HSE06 run on Fe2Al (space group P-3m1) finished: lowest zone-center optical phonon frequency (negative if imaginary) = 155.1 cm-1
PET-OMat-S (machine-learned potential) run on Ti6IrBi (space group Pm-3) finished: lowest zone-center optical phonon frequency (negative if imaginary) = 97.46 cm-1